Compound	Space group	Method	Compression modulus [GPa]
LaNiIn₄	No. 63	r²SCAN	71
BaSeF	No. 64	r²SCAN	48
Li₄Mn₃Cl₁₀	No. 8	r²SCAN+U+rVV10	32
Ag₃CuS₂	No. 88	r²SCAN	43
Cs2CaCl4	I4/mmm	r²SCAN	20
ThBC	No. 91	r²SCAN	134
Mg₂HgTe₃	No. 36	r²SCAN+rVV10	40
LaMgAg	No. 189	r²SCAN	50